DFT results

formula  space group  functional  result
orthorhombic Na3PaSe4  Cmmm  r²SCAN+rVV10  electron effective mass along [001] 4.0 m0; a-axis electron effective mass 14 m0
tetragonal Cu2MoSe4  P-42m  HSE  calculated Eg 1.4 eV